formula  space group  case  theory  remark  E_f [eV]
orthorhombic SrCo2Ga3  Cmcm  neutral V_Sr, 24-atom cell, from the pure elements  optB88-vdW  doubtful: it includes the strain energy of another functional's geometry  1.98